Within PBEsol on HSE06 geometries, Va_Si–Liᵢ in alpha-quartz SiO₂ (charge -2, spin 1/2, about C1 symmetry, nucleus: Si with 4 O at 1.60 to 1.64 Å, 1.6 Å from the atom with the most spin) (remark: HSE06, which gave the structure, may spread the hole too far; the isotropic part lacks core polarization) is found to have a ²⁹Si isotropic hf coupling (Axx + Ayy + Azz)/3 of 25.8 MHz and an axial component b of the ²⁹Si hyperfine tensor (A∥ = a + 2b) of 1.50 MHz.

Within HSE06 (relaxed in HSE06), oxygen vacancy in amorphous mixed In–Zn oxide, metal ratio In:Zn = 5:1 (mean over sites, EF = E_CBM, vs. ½O₂) (remark: a learned potential made the glass; not checked against measurements; some of its traps are shallow in r2SCAN, and may ionise in a larger cell) is found to have a formation energy in charge state 0 of 3.15 eV.

Within harmonic transition-state theory on RPBE//rev-vdW-DF2, the reaction WF6* + SiH3* → WF5* + SiH3F* on Si-terminated tetragonal WSi2(112) (remark: only an estimate, as no saddle converged) is found to have a common logarithm of the rate constant of the forward reaction in s⁻¹ per site, at 200 °C and unit coverages of 4.0, a common logarithm of the rate constant of the forward reaction in s⁻¹ per site, at 300 °C and unit coverages of 5.2, a common logarithm of the rate constant of the forward reaction in s⁻¹ per site, at 400 °C and unit coverages of 6.1 and a log10 of the reverse reaction rate per site in s⁻¹ at unit coverages and 300 °C of 6.9.

polar orthorhombic (Pca21) Hf0.5Zr0.5O2 with Sc on 6.25% of the cation sites and compensating vacancies on 1.56% of the O sites ((111) film at -3% biaxial strain, one quasi-random Hf15Zr15Sc2O63 cell) was studied in r²SCAN+rVV10 (remark: not checked against measurements), where its computed band gap (counting any defect levels) equals 3.86 eV.

Within r²SCAN + Boltzmann transport with a constant mean free path, D022 Al₃Ti (structure optimized with r2SCAN) (remark: this method missed its lab check; a component's sign depends on the scattering that is assumed) is found to have a low-field Hall coefficient R0 for H ∥ a at T = 295 K of 2.07 ×10⁻¹⁰ m³/C, a weak-field ordinary Hall constant at 295 K for a c-axis field (positive if hole-like) of 2.57 ×10⁻¹⁰ m³/C and a low-field ordinary Hall constant at 295 K, averaged over field directions (positive if hole-like) of 2.23 ×10⁻¹⁰ m³/C.

Within r²SCAN on r²SCAN+rVV10 geometries, a surface O atom (bonded to H and 2 Al, and to Ga of the adsorbate; donating 2 H bonds to O; level with the adsorbate-free surface's top heavy atom) beside intact adsorbed GaMe on hydroxyl-terminated α-Al₂O₃(0001) at a bridging OH coverage of 15.3 nm⁻² (0.73 nm⁻² coverage) is found to have a net Bader charge of the oxygen atom in the ground state of -1.49 e and a QTAIM charge of O in the presence of the core hole, including the hole's charge of -1.10 e.

RhSi thermal ALD with sequential Rh(CH₂CHCH₂)₃ and SiH₃Cl pulses on Si-terminated RhSi(011) (MnP-type cell with b < a < c) (doses: 10 Pa for 2 s then 100 Pa for 10 s, with 5 s purges) was studied in a mean-field microkinetic model on rev-vdW-DF2 (worse than guessing on published processes) (remark: this model missed its lab check; growth from the precursor alone may be false; the precursor already loosens a ligand as it lands; the model has no sink for the precursor's carbon, so any that stays limits growth; no sign that the precursor is stable; some by-products' volatility is assumed; rests on which adsorbates are assumed to crowd each other; the precursor may go on decomposing, so the real window may end far lower; the film may be impure), where its upper temperature limit of the ALD window (scanned from 50 to 400 °C) equals 300 °C.

the gas-phase dissociative ionization e⁻ + Me2SO → CH3SO⁺ + CH3 + 2 e⁻ (parent molecule: dimethyl sulfoxide) was studied in B2GP-PLYP-D3(BJ)//ωB97X-D3(BJ) (remark: not checked against measurements), where its 0 K thermochemical limit for the reaction equals 11.16 eV.